Computed values

When an O atom (of a hydroxyl; neighbours Zn at 1.99 Å (which has 4 O), In at 2.16 Å (6 O), In at 2.51 Å (6 O); H at 0.971 Å; 0.97 Å from the defect) at interstitial H (charge +1; as a hydroxyl; nearest metals Zn at 2.3 Å, In at 2.5 Å, Zn at 2.6 Å, In at 2.6 Å and In at 2.8 Å) in amorphous 2:2:1 indium-gallium-zinc oxide is calculated with r2SCAN with half a core hole (remark: such values missed their lab check; a learned potential made the glass), the O K-edge absorption onset shift relative to the same atom without the defect is 2.34 eV and the O K-edge XAS spectral centroid relative to that of the same atom in the absence of the defect is 1.41 eV.

We ran r2SCAN+rVV10 on the reaction Si-O + NH3 → Si-NH2 + H-O of one molecule with one Si-O bond in amorphous SiO2 with one OH group to six Si (modelled as Si36O75H6) (at one 1.62 Å bond picked for a low product, with the attacked Si bonded to 4 O, and the leaving O to 2 Si at an angle of 152° to the bond, with the molecule beside it, before it reacts) (remark: the glass is a bond-switching model) and found that its Si(attacked)–O(leaving) distance is 1.62 angstrom, its distance of the molecule's nitrogen atom from the attacked silicon atom is 4.44 angstrom, its distance between the attacking molecule's nitrogen and the transferring hydrogen is 1.02 angstrom and its distance between the leaving-group oxygen and the transferring hydrogen is 5.44 angstrom.

We ran transition-state theory on optB88-vdW//r2SCAN+rVV10 on the reaction [C4H10O3P]* + Mo(cht)(CO)3 → [C4H10O3P]Mo(cht)(CO)2* + CO (Mo(cht)(CO)3 = tricarbonyl(cycloheptatriene)molybdenum) at a full inhibitor layer of butylphosphonic acid (bound by BuPO3H2 → PC4H10O3* + ½ H2; 5.6 per nm²) on bare TiN(100) (1.78 nm² cell, gas at 10 Pa) (remark: not checked against measurements; a structure isn't fully relaxed; from a constrained structure, not a true saddle; with estimated vibrations) and found that its log10 k_fwd (k_fwd in s⁻¹, adsorbed reactant) at 250 °C is -80.8.

When breakdown of COOH already adsorbed on nickel (111) into CO* and OH* is calculated with r2SCAN+rVV10//rev-vdW-DF2 (remark: not checked against measurements), the reaction energy with each species adsorbed separately is -1.19 eV.

When an unsupported 3-cation-layer (001) slab cleaved from ferroelectric o-Hf0.5Zr0.5O2 (Pca21) (polarization along the c axis, alternating Hf/Zr layers, bare surfaces) is calculated with HSE06 on r2SCAN+rVV10 geometries (remark: not checked against measurements; it may have no barrier to the lower form; only metastable), the vacuum-level shift on going from the negatively to the positively polarised face is -2.58 eV.

When SiMe3(NHSiMe3) adsorbed on amorphous SiO2 with 4.1 F per nm² (0.69 intact molecules per nm²) is calculated with r2SCAN+rVV10 (remark: not checked against measurements; one small patch, and a learned potential made the glass; the surface is metastable, as it has a lower form), the E_slab+ads − E_slab − E_ads,free is -0.73 eV.

When the aqueous cleavage of the Si-O bond of Si(OH)3-OSi(OH)3 (a cluster model of SiO2) by F⁻ (2 further explicit waters, etchant at 1 mol/L, associative path) is calculated with PBE0-D3(BJ)/SMD//B3LYP-D4 (remark: this method missed its lab check; the change with temperature is unreliable), the log10 of the Eyring rate constant per bond (s⁻¹) at 80 °C and 1 M etchant is 3.1.

When asymmetric Σ33 CSL boundary in bcc Mo with interstitial O, planes (-2 -13 5)/(-3 -3 2), misorientation 33.6° (number 28 of 90 candidate sites, most stable first, ranked by a machine-learned force field, solute areal density 0.72 nm⁻²) is calculated with r2SCAN, the minimum O-Mo internuclear distance is 2.08 angstrom, the O solute Bader net charge is -1.26 e and the Voronoi volume of the O solute is 10.9 Å3.

We ran scalar-relativistic Hartree-Fock on the isolated neutral N–Sr diatomic system (lowest-lying state found, measured from the free-atom dissociation limit) (remark: not checked against measurements) and found that its V(r = 0.45 Å) is 786.0 eV, its V(r = 0.5 Å) is 585.7 eV, its V(r = 0.6 Å) is 344.6 eV, its V(r = 0.7 Å) is 208.3 eV, its V(r = 0.8 Å) is 124.8 eV and its V(r = 0.9 Å) is 74.72 eV.

We ran one-shot HSE06 on r2SCAN+rVV10 orbitals and geometries on an unsupported 6-cation-layer (001) slab cleaved from ferroelectric o-ZrO2 (Pca21) (polar axis [001], (1×2) slab, 2 OH⁻/H⁺ adsorbed on the positive/negative faces and 1 Zr-site Ti per 53 Å² cell, dopants in the first cation layer of the positively polarized face) (remark: not checked against measurements) and found that its dopant solution energy (rutile TiO2 consumed, monoclinic ZrO2 formed) is -0.629 eV per Ti.

When the gas-phase ion-pair formation e⁻ + SnMe3(acac) → SnMe3⁺ + acac⁻ + e⁻ (acac: acetylacetonato) is calculated with B2GP-PLYP-D3(BJ)//ωB97X-D3(BJ) (remark: not checked against measurements), the thermodynamic threshold (T = 0 K) is 6.87 eV.

We ran B2GP-PLYP-D3(BJ)//ωB97X-D3(BJ) on the reaction WH2Cl4(g) + e⁻ → WHCl4⁺(g) + H⁻(g) + e⁻ (remark: not checked against measurements) and found that its thermodynamic threshold (T = 0 K) is 9.46 eV.